beta-NaFeO2-type ZnGeN2 | a fit to the RPA's screening (on r2SCAN's bands) | inverse range of the screening 1.41 Å⁻¹
stannite CuZn2GaSe4 | a fit to the RPA's screening (on r2SCAN's bands) | inverse range of the screening 1.22 Å⁻¹
Ca3UO6 in R-3 | a fit to the RPA's screening (on r2SCAN's bands) | inverse range of the screening 1.38 Å⁻¹
Sc4Ti3O12 in P-1 | a fit to the RPA's screening (on r2SCAN's bands) | inverse range of the screening 1.45 Å⁻¹